Computed values

r2SCAN+rVV10 run on PtGaF6 [C2/m] finished: mass density = 6.265 g/cm^3, mean nearest-neighbour (NN) spacing = 1.909 angstrom, length of lattice vector a = 5.054 angstrom, c-axis lattice parameter = 5.053 angstrom, conventional unit cell angle β = 106.0 degrees, avg. NN distance at the Ga site (6 neighbors) = 1.910 angstrom
r2SCAN run on Li2PbGeTe4 [I-42m] finished: heat of formation = -0.56 eV atom⁻¹
HSE06 run on BaSr2ZnSi2O8 [P-3m1] finished: heat of formation = -2.87 eV atom⁻¹
AM05 run on Ti3Cu2 [I4/mmm], at 4 GPa finished: electronic density of states near the Fermi level (within about 0.2 eV) = 1.016 states/eV per atom
PET-OMat-S (machine-learned potential) run on AuCuSb2 [Amm2] finished: heat of formation = 0.02 eV atom⁻¹
PBEsol run on Zr2FeHg [P4/mmm] finished: magnetic moment per atom = 0.13 Bohr magnetons per atom
optB86b-vdW run on rhombohedral BaTiO3 [R3m], +1.5% uniaxial strain along [11-20] finished: elastic strain energy = 1.242 meV per atom, uniaxial tensile stress (negative in compression) = 2.428 GPa
r2SCAN+rVV10 run on Mn2FePd [Pmm2], at 4 GPa finished: spin polarization P close to the Fermi level = -50.47 %, largest single-site spin moment (m_max) = 3.904 Bohr magnetons
PBEsol run on As4O2S2TeSe [Cm] finished: computed energy band gap = 0.72 eV
PBEsol run on ZrNbAlC [P6_3mc] finished: electronic density of states near the Fermi level (within about 0.2 eV) = 0.328 states/eV per atom, arithmetic mean of the Voigt and Reuss shear moduli = 108.0 GPa, VRH-averaged elastic modulus E = 264.4 GPa, elastic stiffness constant C11 = 303.9 GPa, elastic stiffness constant C12 = 87.88 GPa, elastic stiffness constant C13 = 98.60 GPa
r2SCAN run on LaYMo2N6 [Amm2], -2.25% biaxial strain in the (010) plane, other dimensions held (remark: doubtful) finished: mean clamped-ion dielectric constant = 8.812, static refractive index n(0) averaged over directions = 2.968
SevenNet-0 (machine-learned potential) run on BeZn3O4 [I-42m] finished: minimum optical phonon frequency ω_min at the Γ point (imaginary modes negative) = 139.7 cm⁻¹